Within DFT (r2SCAN), tetragonal SrTiPt (space group P4/nmm) is found to have an intensity reflection coefficient at 450 nm of 42 %, an intensity reflection coefficient at 550 nm of 43 %, an intensity reflection coefficient at 633 nm of 46 % and an intensity reflection coefficient at 650 nm of 46 %.